Simulation summary

crystal  space group  case  theory  theoretical bandgap [eV]
AuO  P21/c, no. 14  (1 1 0) facet, 14.0 Å film  LDA  0.00